DFT results

crystal	symmetry	theory	magnetization M [μB/atom]
AlGe2N3	Pca21	r2SCAN+rVV10	0.00